Computed values

Ba3Mg2 (P4/mmm) | HLE17 | density of states within about 0.2 eV of the Fermi level: 1.160 states/eV per atom
monoclinic NbVC (C2/m), (010) surface, 9.0 Å thick layer | HISS | computed band gap: 0.00 eV
tetragonal VMn$_{5}$Ga$_{4}$ (P4/mmm), (110) surface, 4.0 Å thick layer | PBEsol (remark: doubtful) | computed band gap: 0.00 eV
Cd2ZnS2Te (P3m1), neutral Te-on-Cd antisite (site 1 of 4), 36-atom cell, from the pure elements | HSE06 (remark: doubtful: it includes the strain energy of another functional's geometry) | formation energy: 3.01 eV